DFT results

a free-standing (101) film of 8 cation layers cut from polar orthorhombic (Pca21) ZrO2, polar axis c, with 2 × (OH⁻ added on the positive face and H⁺ added on the negative face) per 37 Å² cell by one-shot HSE06 on r2SCAN+rVV10 orbitals and geometries (remark: not checked against measurements; includes the effect of the field from its faces' net charge; the bare film is only metastable; it may have no barrier to the lower form; only metastable) -> E(products) − E(reactants) per pair of charges put on the faces when the bare slab takes up H2O -1.820 eV